With r2SCAN+rVV10, we obtain for Ag2HgGeTe4 (space group I-42m) a Ge-site Vzz of -0.05 ×10²¹ V/m², an EFG asymmetry parameter η at the Ge site of 0.00, a Ge quadrupolar coupling magnitude of 0.214 MHz and a highest ν_NQR(Ge) of 0.036 MHz.
Calculations on the gold interstitial in Hf16.67Si16.67O66.67 glass (at.%) with DFT-HSE06 (remark: this method missed its lab check; a learned potential made the glass; often inside a band) yield a standard deviation over sites of the vertical charge transition level above the VBM, charge +1 to +2 of 0.12 eV.
Calculations on Y2WCrSi2C (space group Cm) with r2SCAN + spin-orbit coupling yield a W orbital moment for magnetization along [0.12 0 1] of -0.009 μB, a Cr orbital moment for magnetization along [0.12 0 1] of -0.009 μB, a W orbital moment for magnetization along the b axis of -0.009 μB and a Cr orbital moment for magnetization along the b axis of -0.016 μB.
Calculations on HfCoRhCu (space group Pmmm) with r2SCAN + spin-orbit coupling yield a local orbital moment on Hf for spin quantisation along the a axis of -0.011 μB and a Hf orbital moment for magnetization along the b axis of -0.013 μB.
With DFT-r2SCAN, we obtain for SnTaS2 (space group P63/mmc) a lowest principal unscreened plasma frequency of 2.40 eV and an energy of the lowest plasmon mode of 19.54 eV.
With DFT-r2SCAN, we obtain for V2Au3Sb4 (space group P6_3/mmc) an Au-site Vzz of 17.5 ×10²¹ V/m², an EFG asymmetry parameter η at the Au site of 0.59, an Au quadrupolar coupling magnitude of 231 MHz and a highest ν_NQR(Au) of 122 MHz.
With r2SCAN+rVV10 with HSE06 band edges, we obtain for a film of ilmenite-type CaSnO3(0001) on Bi2OS2(001) a valence band offset Ev(CaSnO3) − Ev(Bi2OS2) of -0.61 eV and a conduction band offset Ec(CaSnO3) − Ec(Bi2OS2) of 3.52 eV.
Calculations on Hf5VFe4 (space group P4/mmm) with r2SCAN + spin-orbit coupling yield an orbital moment μL of V with magnetisation parallel to [110] of -0.102 μB.
Calculations on BaF3 (space group Pmmn) with DFT-r2SCAN yield a per-axis rms displacement of Ba atoms from equilibrium at 0 K of 0.039 angstrom and a per-axis rms displacement of F atoms from equilibrium at 0 K of 0.077 angstrom.
With r2SCAN+rVV10 shifted to the HSE06 gap, we obtain for C14H18Br2N2S2 (space group P-1) a constringence of 8.3.
With DFT-r2SCAN, we obtain for Y2Pt4AuSi3 (space group P-4m2) an Au-site Vzz of -7.71 ×10²¹ V/m², an EFG asymmetry parameter η at the Au site of 0.00, an Au quadrupolar coupling magnitude of 102 MHz and a highest ν_NQR(Au) of 51.0 MHz.
With HSE06 + spin-orbit coupling, we obtain for Ca2Ga2Se2S3 (space group P-3m1) an intrinsic charge-carrier density (ni, 900 K) of 4.2e+14 cm^-3.